DFT results

1. PbCuScS3 (Cmcm): r2SCAN with spin–orbit coupling valence spin splitting 0.00 meV, valence spin splitting coefficient α 0.00 eV Å, conduction spin splitting 0.00 meV, conduction spin splitting coefficient α 0.00 eV Å